First-principles data

Compound & Symmetry & System & Functional & Remark & Result \\
\hline
orthorhombic Cd$_5$ZnSTe$_5$ & Pmm2, no. 25 & Va$_{Cd}$ (q = 0) center (site 2 of 5), calculated in a cell of 24 atoms & DFT (r2SCAN) & - & average nearest-neighbor outward relaxation at the defect site -0.243 angstrom; maximum atomic displacement in the host lattice 0.256 angstrom \\
monoclinic Pt$_2$S$_2$SeTe & P2/m, no. 10 & Va$_{Pt}$ (q = 0) center (next to 4 S and 2 Se), calculated in a cell of 24 atoms & rVV10 & - & average DOS within approximately ±0.4 eV of the Fermi level 0.402 states/eV per atom \\
orthorhombic CsRb$_4$I$_5$ & Immm, no. 71 & - & DFT (r2SCAN) & - & formation enthalpy -1.9 eV atom⁻¹ \\
La2BiSbO4Te2 & Amm2 & - & DFT (PBEsol) & - & density 7.654 g/cm^3; average nearest-neighbour interatomic distance 2.484 angstrom; a 5.663 angstrom; b-axis length 5.663 angstrom; c-axis lattice parameter 12.55 angstrom; mean separation ⟨d⟩ between bismuth and its 4 closest neighbors 2.392 angstrom \\
rhombohedral GeSi$_6$C & R3m, no. 160 & (11$\bar{2}$0) face, t$_{film}$ = 5.5 Å & MS-PBEl & doubtful: it includes the strain energy of another functional's geometry & surface energy σ 1.2 J/m2 \\
tetragonal AgCu$_5$ & P4/mmm, no. 123 & (1 1 0) face, t$_{film}$ = 5.6 Å & DFT (r2SCAN) & - & average DOS within approximately ±0.2 eV of the Fermi level 0.373 states/eV per atom \\
orthorhombic Cu$_7$Ge & Immm, no. 71 & - & DFT (PBEsol) & - & volume per atom 12 Å³/atom \\
rhombohedral Hf$_8$C$_5$N$_3$ & R$\bar{3}$m, no. 166 & - & r2SCAN+SOC & - & average DOS within approximately ±0.4 eV of the Fermi level 0.193 states/eV per atom \\
tetragonal In$_3$GaP$_4$ & I$\bar{4}$2m, no. 121 & Cu$_{i}$ (q = 0) center, 32-atom cell, chemical potentials of the pure elements & hybrid DFT (HSE06) & doubtful: it includes the strain energy of another functional's geometry & E$_{form}$ 2.0 eV \\
tetragonal SnCdSe$_2$ & P4/mmm, no. 123 & (1 1 0) face, t$_{film}$ = 5.8 Å & DFT (PBEsol) & - & average nearest-neighbour interatomic distance 2.724 angstrom; slab thickness d between the centres of the outermost atoms 3.128 angstrom; smallest interatomic separation 2.704 angstrom \\
orthorhombic Ni$_3$P & Cmcm, no. 63 & (0 0 1) face, t$_{film}$ = 9.9 Å & HISS & - & average DOS within approximately ±0.2 eV of the Fermi level 0.350 states/eV per atom \\
tetragonal BaAu$_2$ & I4$_1$/amd, no. 141 & (1 1 0) face, t$_{film}$ = 6.3 Å & vdW-DF & - & vacuum work function 2.4 eV \\
orthorhombic YFe$_4$P$_{10}$Se$_2$ & Imm2, no. 44 & near pair & DFT-LDA & doubtful: it includes the strain energy of another functional's geometry & energy of the pair relative to the two isolated defects 0.922 eV \\
monoclinic AsP$_3$ & Cm, no. 8 & Sn$_{As}$ center, substitution level 1/12 & r2SCAN+D3(BJ) & - & substitution energy E$_{sub}$ 0.3 eV \\
trigonal TiTa$_6$Nb$_2$ & P$\bar{3}$m1, no. 164 & - & r2SCAN+SOC & - & average DOS within approximately ±0.2 eV of the Fermi level 1.364 states/eV per atom \\
Ag4TiSiTe6 & Cm & - & r2SCAN+rVV10 & doubtful: it includes the strain energy of another functional's geometry & formation enthalpy -0.2 eV atom⁻¹ \\
BeY3CrS7 & P63 & P substituting for S (site 2 of 3), 1 in 14 & PBEsol+DMFT & not the ground state & maximum long-time d-shell magnetic moment in the paramagnetic phase 2.916 μ_B; maximum instantaneous local moment of a d shell 3.206 μ_B \\
orthorhombic Y$_3$Pt$_2$Si$_3$ & Cmcm, no. 63 & - & hybrid DFT (HSE06) & - & theoretical band gap E$_g$ 0.0 eV \\
Chevrel-phase Mo$_3$S$_4$ & - & vanadium atom occupying a molybdenum lattice site, substitution level 1/12 & WC & - & total spin magnetic moment of the cell 1.037 μ_B; maximum local spin moment 0.629 μ_B \\
V5W4 & I4/mmm & Mo substituting for V (8-fold site), 1 in 15 & rSCAN & - & average DOS within approximately ±0.4 eV of the Fermi level 0.961 states/eV per atom \\
monoclinic AlB$_3$P$_3$As & Pm, no. 6 & Va$_{As}$ (q = 0) center, 32-atom cell, chemical potentials of the pure elements & N12 & doubtful: it includes the strain energy of another functional's geometry & E$_{form}$ 3.2 eV \\
trigonal PtPbAsO$_6$ & P312, no. 149 & Va$_{O}$ (q = 0) center, 27-atom cell, chemical potentials of the pure elements & MACE-MPA-0 (machine-learned potential) & - & E$_{form}$ 1.8 eV \\
YZnPS & - & As$_{S}$ center in a sheet, substitution level 1/8 & PBEsol+SOC & doubtful: the moment doesn't fit the electron count, so bands are partly filled on this k-mesh & total spin magnetic moment of the cell 0.796 μ_B; maximum local spin moment 0.189 μ_B; maximum absolute m$_{orb}$ over all atomic sites 0.004 μ_B \\
Pb2SeTe & R3m & (11-20) surface, 6.5 Å film & hybrid DFT (HSE06) & - & average nearest-neighbour interatomic distance 2.876 angstrom; slab thickness d between the centres of the outermost atoms 4.457 angstrom; smallest interatomic separation 2.748 angstrom \\